| Compound | Symmetry | Case | Method | Remark | Result |
|---|---|---|---|---|---|
| ordered ZnSiAs$_{0.5}$P$_{1.5}$ | C2 | - | GGA-PBEsol | - | polycrystalline shear modulus in the Voigt-Reuss-Hill approximation 52.37 GPa; Young's modulus (Voigt–Reuss–Hill average) 131.1 GPa; ΔE$_{mix}$ vs. I-42d ZnSiP$_2$ and I-42d ZnSiAs$_2$ 4.110 meV/atom; isotropic Poisson ratio (VRH) 0.252; longitudinal acoustic velocity (polycrystalline average) 6.440 km/s; transverse sound velocity v$_t$ of the polycrystalline aggregate 3.709 km/s |
| Fe$_5$Al$_8$ | I-43m | Mn$_{\mathrm{Al}}$ defect (12-fold site), 1 of 16 replaced | HSE | - | D(E) averaged from about 0.4 eV below to about 0.4 eV above E$_F$ 0.238 states/eV per atom; spin polarization near E$_F$ -21.21 %; maximum site-projected spin moment 3.268 Bohr magnetons |
| NiAl | P3m1 | (11-20) surface, 6.8 Å film | GGA-PBEsol | - | nearest-neighbor distance averaged over all atoms 2.350 angstrom; z$_{max}$ − z$_{min}$ of the slab's atomic positions 6.289 angstrom; shortest interatomic contact 2.245 angstrom |
| (1 0 0)-oriented MgIn$_2$Ga$_2$ surface | P4/mbm | 10.8 Å thick film | r²SCAN | - | nearest-neighbor distance averaged over all atoms 2.807 angstrom; z$_{max}$ − z$_{min}$ of the slab's atomic positions 9.573 angstrom; shortest interatomic contact 2.646 angstrom |
| (1 1 0)-oriented Mg$_4$Ag$_5$Bi surface | P4/mmm | 4.8 Å thick film | r²SCAN | - | nearest-neighbor distance averaged over all atoms 2.798 angstrom; z$_{max}$ − z$_{min}$ of the slab's atomic positions 3.325 angstrom; shortest interatomic contact 2.755 angstrom |
| Ru$_2$PdNi$_3$GeSi$_2$ | Amm2 | - | GGA-PBEsol | - | formation enthalpy -0.50 eV atom⁻¹ |
| AuCu$_2$InSn$_4$ | P-3m1 | - | PET-OMAD-S (machine-learned potential) | - | bulk modulus B 68 GPa |
| indium dibromide (InBr$_2$) | Pnna | (0 0 1) face, 10.3 Å thick film | r²SCAN | - | electron affinity χ 3.78 eV |
| ordered In$_{0.4}$Al$_{0.6}$P$_{0.8}$As$_{0.2}$ | Imm2 | - | PET-OMAD-S (machine-learned potential) | - | bulk modulus B 72 GPa |
| Ba$_3$Pd$_4$Zn$_4$ | I-43m | - | GGA-PBEsol | - | formation enthalpy -0.47 eV atom⁻¹ |
| CuGe$_2$P$_3$ | Imm2 | neutral O$_{\mathrm{i}}$ defect, calculated in a cell of 30 atoms | PBEsol+D3(BJ) | - | D(E) averaged from about 0.4 eV below to about 0.4 eV above E$_F$ 0.114 states/eV per atom |
| B2 PdCu | - | Ge$_{\mathrm{Cu}}$ defect, 1 of 16 replaced | r²SCAN+SOC | - | ΔE$_{sub}$ -1.87 eV |
| Mn$_2$NiPd$_9$Ga$_2$ | Cm | small pair separation | r²SCAN | doubtful | total spin magnetic moment of the cell 19.64 Bohr magnetons; pair binding energy (negative = bound) -0.001 eV |
| (0 0 1)-oriented Ti$_2$IrRh surface | Cmcm | 8.5 Å thick film | HSE | - | D(E) averaged from about 0.2 eV below to about 0.2 eV above E$_F$ 0.540 states/eV per atom |
| Sr$_2$CuAsO | P2$_1$/m | - | HSE | - | avg. distance from Sr to its 2 NNs 2.613 angstrom |
| TiV$_2$Se$_6$ | C2/m | 2D form, layer count 2 | r²SCAN+D3(BJ) | - | D(E) averaged from about 0.2 eV below to about 0.2 eV above E$_F$ 0.294 states/eV per atom; spin polarization near E$_F$ 65.37 %; maximum site-projected spin moment 1.351 Bohr magnetons |
| RhPt$_2$Zn | - | (100) slab, t$_{film}$ ≈ 8 Å, surface ∥ parent {110}_tet, Ir replacing the outermost Pt | GGA-PBEsol | - | D(E) averaged from about 0.2 eV below to about 0.2 eV above E$_F$ 1.199 states/eV per atom |
| (1 1 0)-oriented Ti$_5$Mo surface | P-1 | 10.5 Å thick film | DFT-LDA | - | D(E) averaged from about 0.2 eV below to about 0.2 eV above E$_F$ 1.553 states/eV per atom |
| La$_2$Ni$_3$Ga$_2$ | P2$_1$/m | Sn$_{\mathrm{Ga}}$ defect, 1 of 8 replaced | DFT-LDA | doubtful: it includes the strain energy of another functional's geometry | ΔE$_{sub}$ 0.34 eV |
| YSc$_2$InN$_4$ | C2/m | neutral V$_{\mathrm{N}}$ defect (next to 1 In, 4 Sc and 1 Y), calculated in a cell of 32 atoms | r²SCAN | - | mean radial shift ⟨Δr⟩ of the defect's first neighbours (negative if inward) 0.080 angstrom; largest host-atom relaxation distance 0.267 angstrom |
| cesium hexachlorostannate(IV) (Cs$_2$SnCl$_6$) | P-3m1 | (10-10) face, 18.7 Å thick film | HSE | - | ionization energy 7.24 eV |
| VRu3Si2 | P4/mmm | (110) surface, 8.2 Å film | GGA-PBEsol | - | surface energy 2.22 J/m^2 |
| TlHBr$_2$ | - | (100) slab, thickness ≈ 7 Å, indices referred to the ordered cell, Cl substituted for the outermost Br | HISS+SOC | - | electron affinity χ 3.22 eV |
| Ca$_4$MgS$_5$ | Immm | neutral V$_{\mathrm{Ca}}$ defect (site 2 of 2), calculated in a cell of 30 atoms | r²SCAN+D3(BJ) | doubtful: the moment doesn't fit the electron count, so bands are partly filled on this k-mesh | computed largest gap near E$_F$ 3.021 eV; computed energy gap between occupied and unoccupied states 0.000 eV |
| Nb2Al3 | Fdd2 | Zn substituting for Al (10-fold site), 1 in 18 | AM05 | - | D(E) averaged from about 0.4 eV below to about 0.4 eV above E$_F$ 0.519 states/eV per atom |
| YCo4Sn6 | I-42m | (001) surface, 9.3 Å film | HSE | - | computed E$_{gap}$ 0.00 eV |
| ordered PtSe$_{1.6}$Te$_{0.4}$ | P-1 | Sb$_{\mathrm{Se}}$ defect (site 1 of 4), 1 of 16 replaced | r²SCAN | - | D(E) averaged from about 0.4 eV below to about 0.4 eV above E$_F$ 0.227 states/eV per atom |
| V$_{15}$Ru | Pm-3m | neutral C$_{\mathrm{i}}$ defect, calculated in a cell of 32 atoms | r²SCAN | - | D(E) averaged from about 0.4 eV below to about 0.4 eV above E$_F$ 1.232 states/eV per atom |
| (1 0 0)-oriented Na$_5$InS$_4$ surface | P2$_1$/m | 13.4 Å thick film | GGA-PBEsol | - | surface energy 0.41 J/m^2 |
| (1 0 0)-oriented Y$_3$CuO surface | Cmcm | 5.3 Å thick film | HSE | doubtful: it includes the strain energy of another functional's geometry | surface energy 1.18 J/m^2 |
| Y4RuNi3 | P4/mmm | - | r²SCAN-L | doubtful: it includes the strain energy of another functional's geometry | formation enthalpy -0.38 eV atom⁻¹ |
| (1 1 0)-oriented SnAu surface | Pm-3m | 14.8 Å thick film | HSE | doubtful: it includes the strain energy of another functional's geometry | surface energy 0.36 J/m^2 |